compound; space group; functional; remark; CeO₂–ZrO₂ mixing energy (Fm3̄m endmembers as reference) [meV per atom]
cubic CeZr₃O₈; Pm3̄m, #221; SevenNet-l3i5 (machine-learned potential); doubtful: the cell and its end members may not have kept one structure; 18.65
cubic Ce₃ZrO₈; Pm3̄m, #221; DFT-PBE; doubtful: the cell and its end members may not have kept one structure; 31.10